When ScFClI in #160 is calculated with SevenNet-l3i5+D3(BJ) (machine-learned potential) (remark: without LO-TO splitting), the ω_max(Γ) is 314 1/cm.

We ran DFT (r2SCAN) on ScGaZnO4 in #160 (+1.5% biaxial strain in the (0001) plane) and found that its theoretical smallest valence-to-conduction band gap at the same k-point is 2.987 eV.

When 3R-niobium(IV) selenide (-1% uniaxial strain along [11-20]) is calculated with optB88-vdW, the lowest zone-centre optic mode frequency (negative when imaginary) is 126.6 1/cm.

When ordered TiTa0.5Nb0.5Ge2As2 in #107 is calculated with HSEsol, the electronic DOS in a window of about ±0.4 eV centered on the Fermi energy is 0.219 states/eV per atom.